## AgAlSnSe4 in I-4, Cl substituting for Se, 1 in 20
LDA results
total spin magnetic moment of the cell: 0.982 Bohr magnetons
largest atomic spin magnetic moment: 0.346 Bohr magnetons

## kesterite Cu2ZnSnSe4 in I-4, Ni substituting for Cu (site 1 of 2), 1 in 8
PBEsol results
remark: doubtful: the cell isn't fully relaxed
total spin magnetic moment of the cell: 0.266 Bohr magnetons
largest atomic spin magnetic moment: 0.195 Bohr magnetons

## Na₂FeSe₂ in Ibam, neutral vacant Na site, 30-atom cell
vdW-DF2 results
remark: not the ground state
total spin magnetic moment of the cell: 23.01 Bohr magnetons
largest atomic spin magnetic moment: 3.327 Bohr magnetons

## wolframite-type gallium orthotantalate, Ta-site Sr, 1 in 4
r2SCAN results
total spin magnetic moment of the cell: 3 Bohr magnetons
largest atomic spin magnetic moment: 0.583 Bohr magnetons

## InGaAl₂O₆ in R3̄, neutral vacant In site, 40-atom cell
r2SCAN results
total spin magnetic moment of the cell: 3 Bohr magnetons
largest atomic spin magnetic moment: 0.323 Bohr magnetons

## barium nickel trioxide in P6₃mc, Ni-site P, 25% P
PBEsol+U results
total spin magnetic moment of the cell: 1.001 Bohr magnetons
largest atomic spin magnetic moment: 1.242 Bohr magnetons

## Mg₂Zn₃S₄Se in Cm, neutral vacant Zn site (next to 3 S and 1 Se), 30-atom cell
r2SCAN results
remark: doubtful: the moment doesn't fit the electron count, so bands are partly filled on this k-mesh
total spin magnetic moment of the cell: 1.667 Bohr magnetons
largest atomic spin magnetic moment: 0.380 Bohr magnetons

## Sc4Co3Ga in P4/mmm, neutral Co vacancy (site 1 of 2), 32-atom cell
r2SCAN results
remark: doubtful
total spin magnetic moment of the cell: 5.38 Bohr magnetons

## Cs₃MnF₇ in P4/mbm, Cs-site K (10-fold site), 1 in 12
r2SCAN+rVV10 results
total spin magnetic moment of the cell: 12 Bohr magnetons
largest atomic spin magnetic moment: 2.567 Bohr magnetons

## PbP₂O₆ in P2₁/c, neutral H interstitial, 72-atom cell
TM results
total spin magnetic moment of the cell: 1 Bohr magnetons
largest atomic spin magnetic moment: 0.308 Bohr magnetons

## 2H-tungsten(IV) selenide in P6₃/mmc, W-site Fe, 1 in 8
DD-r2SCANH results
total spin magnetic moment of the cell: 2 Bohr magnetons
largest atomic spin magnetic moment: 2.906 Bohr magnetons

## ordered Cd₀.₅Zn₀.₅O in I4̄2d, Zn-site Cu, 1 in 8
PBEsol results
total spin magnetic moment of the cell: 1.074 Bohr magnetons
largest atomic spin magnetic moment: 0.588 Bohr magnetons

## tricalcium divanadate in C2/m, vanadium-site Sn, 1 in 8
WC results
total spin magnetic moment of the cell: 1 Bohr magnetons
largest atomic spin magnetic moment: 0.740 Bohr magnetons

## WPt₉Cu₂ in P4/mmm, Cu-site Fe, 1 in 8
PBEsol results
remark: doubtful
total spin magnetic moment of the cell: 4.644 Bohr magnetons

## Au₄FBr₃ in Cmm2, Au-site Pt (next to 2 Br), 1 in 16
mBEEF results
remark: doubtful
total spin magnetic moment of the cell: 0.334 Bohr magnetons
largest atomic spin magnetic moment: 0.120 Bohr magnetons

## CsHgTlCl₆ in P312, Tl-site Cd, 1 in 6
PBEsol results
total spin magnetic moment of the cell: 1 Bohr magnetons
largest atomic spin magnetic moment: 0.077 Bohr magnetons

## GaAl3P2As2 in Amm2, neutral P-on-Ga antisite, 32-atom cell
r2SCAN results
total spin magnetic moment of the cell: 0.002 Bohr magnetons
largest atomic spin magnetic moment: 0.000 Bohr magnetons

## In₄Ga₃PAs₆ in P1, neutral interstitial As, 28-atom cell
MS0 results
remark: doubtful
total spin magnetic moment of the cell: 0.223 Bohr magnetons
largest atomic spin magnetic moment: 0.049 Bohr magnetons

## copper(I) tetracyanoborate in P4̄3m, N-site Se, 12.5% Se
HSE06 results
total spin magnetic moment of the cell: 1 Bohr magnetons
largest atomic spin magnetic moment: 0.375 Bohr magnetons

## Tl₂Cr₂PbO₈ in R3̄m, Cr-site Co, 1 in 4
MS-B86bl results
total spin magnetic moment of the cell: 1 Bohr magnetons
largest atomic spin magnetic moment: 0.366 Bohr magnetons

## SrCa3O4 in Pm-3m, K substituting for Sr, 1 in 4
MGGAC results
total spin magnetic moment of the cell: 1.007 Bohr magnetons
largest atomic spin magnetic moment: 0.127 Bohr magnetons

## tetragonal SrTiO3 in I4/mcm, In substituting for Sr, 1 in 8
PBEsol results
remark: doubtful: the cell's symmetry or starting geometry may have kept it from a lower structure
total spin magnetic moment of the cell: 0.138 Bohr magnetons
largest atomic spin magnetic moment: 0.013 Bohr magnetons

## InGa₅Sb₆ in P2, Ga-site Ti (site 2 of 3), 1 in 10
LDA results
remark: doubtful: the moment doesn't fit the electron count, so bands are partly filled on this k-mesh
total spin magnetic moment of the cell: 0.889 Bohr magnetons
largest atomic spin magnetic moment: 0.956 Bohr magnetons

## In₃Al₂PSb₄ in R3m, Sb-site Sn (site 2 of 4), 1 in 16
r2SCAN+rVV10 results
remark: doubtful: the moment doesn't fit the electron count, so bands are partly filled on this k-mesh
total spin magnetic moment of the cell: 0.556 Bohr magnetons
largest atomic spin magnetic moment: 0.103 Bohr magnetons